AlB₂Ga₂P₅ (space group R3m), uniaxial strain ε = -1% along [0001]; r2SCAN; theoretical direct band gap 1.016 eV
HgPbSe (space group P3m1); r2SCAN; theoretical direct band gap 1.363 eV